Computed values

Q: What does r2SCAN+rVV10 give for Y:Hf₀.₅Zr₀.₅O₂ in the antipolar Pbca phase, 6.25 cation% Y, with compensating V_O on 1.56% of O sites (+3% biaxial strain relative to the polar phase's (111) plane, lowest-energy orientation for this phase, one Hf₁₅Zr₁₅Y₂O₆₃ SQS cell)?
A: The CN_eff(Y) is 6.4, the mean Y bond length is 2.289 Å, the CN_eff(Hf) is 6.7, the mean Hf bond length is 2.148 Å, the CN_eff(Zr) is 6.6 and the mean Zr bond length is 2.160 Å.

Q: What does r2SCAN+rVV10 give for ZrO₂:Y (12.5 cat%) in the monoclinic P21/c phase with compensating V_O on 3.12% of sites (fully relaxed, single Zr₂₈Y₄O₆₂ SQS)?
A: The CN_eff(Y) is 6.6, the mean Y bond length is 2.278 Å, the CN_eff(Zr) is 6.5, the mean Zr bond length is 2.136 Å, the CN_eff(O) is 3.4 and the mean O bond length is 2.148 Å.

Task: estimate the r2SCAN+rVV10 result for yttrium- and germanium-doped Pca2_1 ZrO₂ with the two dopants on 6.25% and 3.12% of the cation sites respectively and 1.56% of the O sites vacant for charge compensation (fully relaxed, single Zr₂₉Y₂GeO₆₃ SQS).
Answer: CN_eff(Y) 6.7, mean Y bond length 2.268 Å, CN_eff(Zr) 6.6, mean Zr bond length 2.141 Å, CN_eff(Ge) 4.0 and mean Ge bond length 1.806 Å

Q: What does r2SCAN+rVV10 give for Pca2₁ ZrO₂ with 6.25% Y on cation sites, compensated by vacancies on 1.56% of O sites (-3% biaxial strain relative to the polar phase's (111) plane, lowest-energy orientation for this phase, one Zr₃₀Y₂O₆₃ SQS cell)?
A: The CN_eff(Y) is 6.4, the mean Y bond length is 2.239 Å, the CN_eff(Zr) is 6.6, the mean Zr bond length is 2.122 Å, the CN_eff(O) is 3.4 and the mean O bond length is 2.127 Å.

Task: estimate the r2SCAN+rVV10 result for yttrium-doped tetragonal HfO₂ (space group P42/nmc) with Y on 6.25% of its cation sites and compensating vacancies on 1.56% of its O sites (-2% biaxial strain relative to the polar phase's (111) plane, lowest-energy orientation for this phase, one Hf₃₀Y₂O₆₃ SQS cell) (remark: the tetragonal cell is distorted, and is tetragonal only on average).
Answer: CN_eff(Y) 7.6, mean Y bond length 2.313 Å, CN_eff(Hf) 6.5, mean Hf bond length 2.125 Å, CN_eff(O) 3.3 and mean O bond length 2.135 Å